Calculated properties

Ca4AuSnN2 in Amm2, (110) surface, 5.7 Å film
functional: v2-sregTM
electron affinity: 2.58 eV